First-principles data

GaAl2PAs2 (I-4m2) | DFT-PBE | low-frequency dielectric constant 12